{"compound": "breaking of the Si-Ge bond in a cluster model of SiGe, SiH(OH)2-GeH3, by HF with H3O⁺ participation in the aqueous phase", "system": "with 3 extra water molecules treated explicitly, 1 mol L⁻¹ preassembled etchant, via an associative pathway", "method": "ωB97M-V/SMD//B3LYP-D4", "remark": "this method missed its lab check", "Gibbs energy of the reactant complex relative to the separated reactants (25 °C) [kJ/mol]": 25.7, "Gibbs energy of the first transition state relative to the separated reactants (Si-F forms and H transfer, 25 °C) [kJ/mol]": 68.5, "Gibbs energy of the first intermediate relative to the separated reactants (adduct, 25 °C) [kJ/mol]": 48.2, "Gibbs energy of the second transition state relative to the separated reactants (Si-Ge breaks, 25 °C) [kJ/mol]": 73.9, "Gibbs energy of the second intermediate relative to the separated reactants (with the bond broken and a new group on the center, 25 °C) [kJ/mol]": 55.6, "Gibbs energy of the product complex relative to the separated reactants (25 °C) [kJ/mol]": -98.9}
{"compound": "reaction Al(CH3)* + H* → Al* + CH4* on Al/Cu-terminated θ-CuAl2(101)", "method": "RPBE//rev-vdW-DF2", "remark": "this method puts whole depositions too far uphill", "reaction energy (each species adsorbed separately) [eV]": -0.14}
{"compound": "amorphous indium gallium oxide with an atomic In:Ga ratio of 1:5", "system": "O atom (bonded to 3 Ga at 1.86 to 1.88 Å) (the 2nd highest in coupling of 3 such), pristine, quenched model 4", "method": "HSE06 on r2SCAN geometries", "remark": "such values missed their lab check; a learned potential made the glass", "quadrupole coupling C_Q of ¹⁷O [MHz]": 6.42}
{"compound": "H_i near the SiO2/GaN interface, both polar faces of GaN", "system": "1.5 Å into the amorphous SiO2 from interface 1, the Ga face, (0001), of GaN against SiO2, bonded to 1 O at charge +1, bonded to 1 Ga at charge -1", "method": "TASK", "remark": "one site in one model; the H stays a proton, with its electrons on the stack's own atoms; the same calculation in HSE06 missed its lab check", "effective correlation energy U (charge 0) [eV]": -1.01}
{"compound": "H-terminated Ge(111) (one H per top-layer Ge atom)", "system": "Si atom (in C3H9Si; bonded to 3 C, and to Ge of the surface) of the adsorbed product of the step Ge-H* + SiMe3(NMe2) → Ge-SiMe3* + HNMe2, surface concentration Γ = 0.80 nm⁻²", "method": "PBEsol ΔSCF on r2SCAN+rVV10 geometries", "remark": "its lab check passed, but had no case like this; the product may have lower forms", "core-level Si 2p3/2 binding energy (from the vacuum level of the adsorbate-free surface, calibrated to one measured line) [eV]": 104.58}
{"compound": "beta-Ga2O3", "space_group": "C2/m", "system": "Zr on Ga's site next to interstitial O, charge 0, spin 1/2, on the Ga site with 6 O at a mean 2.00 Å, about C1 symmetry, nucleus: O with 2 Ga at 1.86 to 1.92 Å, 1 O at 2.05 Å and 1 Zr at 2.06 Å, 2.05 Å from the atom with the most spin", "method": "PBEsol on HSE06 geometries", "remark": "this charge is never the stable one", "isotropic ¹⁷O hyperfine coupling a [MHz]": -34.6, "axial ¹⁷O hyperfine coupling b (A∥ = a + 2b) [MHz]": -46.5, "quadrupole coupling eQVzz/h of ¹⁷O [MHz]": -2.46, "net spin on the atom (in its Voronoi cell) [electrons]": 0.271}
{"compound": "monoclinic ZrO2", "space_group": "P21/c", "system": "Ag on Zr's site, charge 0, spin 1/2, about C1 symmetry, nucleus: Zr with 7 O at 2.06 to 2.25 Å, 4.76 Å from the atom with the most spin", "method": "HSE06", "remark": "a lower, rearranged state exists; the isotropic part is numerically unsure by about 3 MHz; the isotropic part lacks core polarization", "isotropic ⁹¹Zr hyperfine coupling a [MHz]": -3.33}
{"compound": "reaction Hf(N(CH3)2)3Cp(NH)* + H* → Hf(N(CH3)2)2Cp(NH)* + HN(CH3)2* on Hf/N-terminated HfN(100)", "method": "optB88-vdW//rev-vdW-DF2", "remark": "the same calculation in rev-vdW-DF2 missed its lab check; a much lower path may exist; only an estimate, as no saddle converged", "activation barrier from the separately adsorbed reactants [eV]": 1.98}
{"compound": "hawleyite (cadmium(II) sulfide)", "system": "Bi on the S site (Bi_S)", "method": "HSE06", "remark": "a further charge may be stable; a charge may not be stable; not checked against measurements", "highest stable charge [e]": 5}
{"compound": "surface reaction (CH3)2NNH2_ads → CH3N(CH2)NH2_ads + H_ads on Mo(110) with 10.7 × 10¹⁴ cm⁻² of preadsorbed O", "system": "surface cell area 1.12 nm²", "method": "harmonic transition-state theory on optB88-vdW//rev-vdW-DF2", "remark": "the same calculation in rev-vdW-DF2 missed its lab check on clean surfaces' barriers; the layer rearranges into a higher form than its reference, and a lower one may exist; the layer has a lower arrangement that the search missed; the barrier may be too high, as the path starts above the reactants' lowest state; may be too fast, as any rise to the separated fragments isn't counted", "log10 of the forward rate constant in s⁻¹ (200 °C)": -3.5, "log10 of the forward rate constant in s⁻¹ (300 °C)": -0.7, "log10 of the forward rate constant in s⁻¹ (400 °C)": 1.3}
{"compound": "RuSi", "space_group": "Pm-3m", "system": "in shear on (112) along [-1-11], other stresses relaxed", "method": "r2SCAN", "remark": "past the first instability in r2SCAN", "strain energy (at 17.5% shear strain) [meV/atom]": 157.8, "strain energy (at 21% shear strain) [meV/atom]": 211.5, "strain energy (at 24.5% shear strain) [meV/atom]": 264.1, "strain energy (at 28% shear strain) [meV/atom]": 314.6}
{"compound": "transition state for the gas-phase protolysis reaction Ti(OH)I3 + H2O → Ti(OH)2I2 + HI", "system": "on the singlet surface", "method": "ωB97X-D3(BJ)", "H-I distance (forming bond) [Å]": 1.80, "H-I Mayer bond order (forming bond)": 0.64}
{"compound": "clean β-Mo2N(001)", "system": "ordered monolayer of the thiol C18H38S (R-SH → RS* + ½ H2, R = octadecyl), grafting density 3.69 molecules/nm², 2 per simulation cell", "method": "r2SCAN+rVV10 on rev-vdW-DF2 geometries", "remark": "not checked against measurements; r2SCAN+rVV10's magnetism here may be an artefact; the uncoated surface has a lower, rebuilt form", "reaction energy per molecule (from the uncoated surface and the gas, negative if favourable) [eV]": -3.77}
{"compound": "bare (100) surface of ZrN", "system": "ordered monolayer of the carboxylic acid C13H26O2 (R-COOH → RCOO* + ½ H2, R = dodecyl), grafting density 3.18 molecules/nm², 1 per simulation cell", "method": "rev-vdW-DF2", "number of gauche bonds in the tails [per cell]": 0, "mean number of bonds to the surface [per molecule]": 2, "mean bond length from the molecule's O to the surface's Zr [Å]": 2.21}
{"compound": "W(110)-(2×1)-O with O in threefold hollows at half-monolayer coverage", "system": "band of the umbrella of CH3 bonded to Si (3 modes per cell) at the reacting site after the step SiMe3(NMe2) → SiMe3* + NMe2*, cell area 1.1 nm²", "method": "PBEsol", "remark": "not checked against measurements; the product may have lower forms", "infrared intensity (per cell, field normal to the surface) [km/mol]": 14}
{"compound": "Si(100)-(2×1) slab with one OH at the same end of every dimer in a row and one H at the opposite end", "system": "F atom (in F2S, which has no bond to the surface; bonded to S; one of 2 alike) of reacted SF4 (split into F2S (with no bond to the surface) and 2 × F (on Si)), surface concentration Γ = 0.85 nm⁻²", "method": "r2SCAN ΔSCF on r2SCAN+rVV10 geometries", "remark": "not checked against measurements; the surface is metastable, as it has a lower form; other products may be lower", "initial-state part of the F 1s shift (relative to F bonded to S in gaseous SF4, a mean over 4 such atoms) [eV]": -0.18}